Simulation summary

When Pt2Mo-type Ni2V (001) in Immm (7.5 Å film) is calculated with PBEsol, the density of states within about 0.2 eV of the Fermi level is 1.422 states/eV per atom.
We ran optB88-vdW on nickeline (nickel monoarsenide) and found that its density of states within about 0.2 eV of the Fermi level is 0.586 states/eV per atom.